Calculated properties

r2SCAN gives vacant O site in amorphous SnO2 (mean value over the sites) (remark: a learned potential made the glass; probably too shallow; leaves out levels buried in the valence band, so may be too shallow; some of its traps are shallow in r2SCAN, and may ionise in a larger cell) a filled Kohn-Sham defect level relative to the conduction band minimum (charge 0) of -0.43 eV.
r2SCAN predicts that H_O (one H on an O site) in amorphous In-W-Zn oxide with In:W:Zn = 3:1:2 (mean value over the sites) (remark: a learned potential made the glass; not checked against measurements; leaves out levels buried in the valence band, so may be too shallow) has a filled Kohn-Sham defect level relative to the conduction band minimum (charge -1) of -0.93 eV.
DD-PBE0 predicts that interstitial H in amorphous In-Ga-Sn oxide (In:Ga:Sn = 4:1:1) (mean over sites) (remark: a learned potential made the glass; not checked against measurements; leaves out levels buried in the valence band, so may be too shallow; some of its traps are shallow in r2SCAN, and may ionise in a larger cell) has a filled Kohn-Sham defect level relative to the conduction band minimum (charge -1, as a hydroxyl beside two trapped electrons) of -1.35 eV.